compound  space group  case  functional  remark  formation energy [eV]
orthorhombic ZnMn3F8  C222  neutral F vacancy defect (v(F)) (site 1 of 3), 36-atom cell, from the pure elements  r²SCAN  not the ground state  5.61
CuHg2InSe4  Cm  neutral Cu vacancy, 32-atom cell, from the pure elements  HSE06  doubtful: it includes the strain energy of another functional's geometry  1.29
rhombohedral CuY8Te4Se3  R-3m  neutral Te vacancy defect (v(Te)) (site 2 of 2), 32-atom cell, from the pure elements  PBEsol  -  3.45
tetragonal Cd2GeSe4  I-4  neutral antisite Cd on the Ge sublattice (Cd(Ge)), 35-atom cell, from the pure elements  SevenNet-0 (machine-learned potential)  -  0.76
monoclinic CuTi10Sb5  C2  neutral H interstitial (H(i)), 32-atom cell, from the pure elements  HSE06  doubtful: it includes the strain energy of another functional's geometry  -0.41
orthorhombic Hg2Cd5S6Se  Imm2  neutral Cd vacancy defect (v(Cd)) (site 3 of 5), 28-atom cell, from the pure elements  r²SCAN  -  4.54
orthorhombic AgYSeTe  Cmm2  neutral antisite Ag on the Y sublattice (Ag(Y)) (next to 4 Se and 2 Te), 32-atom cell, from the pure elements  HSE06  doubtful: it includes the strain energy of another functional's geometry  6.39
triclinic La6Ge2AsTe3  P-1  neutral Te vacancy defect (v(Te)) (site 2 of 2), 36-atom cell, from the pure elements  HSE06  doubtful: it includes the strain energy of another functional's geometry  4.41
trigonal W3V2CN4  P3m1  neutral antisite vanadium on the W sublattice (site 3 of 3), 40-atom cell, from the pure elements  r2SCAN+SOC  -  -2.84
trigonal Zn2CaSrSi2  P-3m1  neutral Si vacancy defect (v(Si)), 24-atom cell, from the pure elements  PBEsol  -  1.99
orthorhombic GaPbBO4  Pnma  neutral B vacancy defect (v(B)), 28-atom cell, from the pure elements  HSE06  doubtful: it includes the strain energy of another functional's geometry  10.81
triclinic Sn3ZrSSe7  P1  neutral Sn interstitial (Sn(i)), 24-atom cell, from the pure elements  r2SCAN+rVV10+SOC  doubtful: it includes the strain energy of another functional's geometry  -0.02
trigonal NiSe  P-3m1  neutral Se vacancy defect (v(Se)), 36-atom cell, Ni-rich  r2SCAN+rVV10  -  2.20
monoclinic Al2GaP2As  Cm  neutral As vacancy defect (v(As)), 36-atom cell, from the pure elements  r²SCAN  -  4.33
orthorhombic MoW  Amm2  neutral antisite Mo on the W sublattice (Mo(W)) (site 3 of 3), 36-atom cell, Mo-rich  WC  doubtful: it includes the strain energy of another functional's geometry  0.00
triclinic Re2W2SSe7  P1  neutral antisite W on the Se sublattice (W(Se)) (site 3 of 7), 24-atom cell, from the pure elements  r²SCAN  doubtful: it includes the strain energy of another functional's geometry  4.78